Simulation summary

crystal	space group	case	method	remark	result	lab value
β-quartz SiO$_{2}$	-	-3.6% biaxial strain in the (11-20) plane	DFT (PBE)	doubtful	hole mass (harmonic mean over directions) 2.519 m_e	-
CdMn$_{2}$ZnTe$_{4}$	R3m, no. 160	+0.8% uniaxial strain along [11-20]	DFT (PBE)	doubtful: the gap is so narrow that the bands may be inverted	hole mass (harmonic mean over directions) 0.169 m_e	-
TiO$_{2}$	Fd$\bar{3}$m, no. 227	at 4.5 GPa	DFT (PBE)	doubtful	hole mass (harmonic mean over directions) 1.291 m_e	TiO2 (anatase, I41/amd) at ambient pressure: hole mass 0.8 m_e
WMo$_{3}$SeTe$_{7}$	P3m1, no. 156	-	rev-vdW-DF2	-	hole mass (harmonic mean over directions) 1.331 m_e	-
ordered Cd$_{0.2}$Zn$_{0.8}$S	I$\bar{4}$m2, no. 119	-	DFT (PBE)	-	hole mass (harmonic mean over directions) 0.363 m_e	-
PbTiO$_{4}$	Cmmm, no. 65	-	PW91	-	hole mass (harmonic mean over directions) 1.629 m_e	-
CaPbTi$_{2}$O$_{6}$	I4mm, no. 107	-	DFT (PBE)	-	hole mass (harmonic mean over directions) 0.809 m_e	-
perovskite BaZrS3	Pnma	+3% biaxial strain in the (010) plane, other dimensions held	DFT (PBEsol)	doubtful	hole mass (harmonic mean over directions) 0.371 m_e; energy relative to the unstrained cell 22.44 meV/atom	-
Si$_{2}$As$_{3}$PO$_{14}$	P1, no. 1	-2% biaxial strain in the (001) plane	RPBE	-	hole mass (harmonic mean over directions) 2.578 m_e	-
Si$_{2}$CO$_{6}$	C2, no. 5	-	DFT (PBEsol)	-	hole mass (harmonic mean over directions) 2.696 m_e; shear modulus (Hill average) 61.78 GPa; Young's modulus (Hill average) 147.2 GPa	-
SbTaCl8	Cmmm	at 1.5 GPa	PBE+D3(BJ)	-	hole mass (harmonic mean over directions) 0.792 m_e	-
Ca$_{2}$HfSnO$_{6}$	Amm2, no. 38	-	DFT (PBE)	doubtful	hole mass (harmonic mean over directions) 1.652 m_e	-
NaLiNb$_{2}$O$_{6}$	R3, no. 146	-	DFT (PBE)	-	hole mass (harmonic mean over directions) 2.917 m_e	-
InGa2P2As	P3m1	-	revPBE+D3(BJ)	-	hole mass (harmonic mean over directions) 0.149 m_e	-
Al3PAs2	P3m1	-	r²SCAN+D3(BJ)	-	hole mass (harmonic mean over directions) 0.294 m_e	-
BeHfP$_{2}$	R3m, no. 160	at 1 GPa	DFT (PBE)	-	hole mass (harmonic mean over directions) 0.609 m_e	-